First-principles data

* bare (110) surface of NiAl, ordered monolayer of the phosphonic acid C11H26NO3P (R-PO(OH)2 → RPO3H* + ½ H2, R = 11-aminoundecyl), grafting density 4.33 molecules/nm², 1 per simulation cell: rev-vdW-DF2 (remark: this kind of calculation missed its lab check; such changes were mostly too negative) work function shift ΔΦ on coating -2.87 eV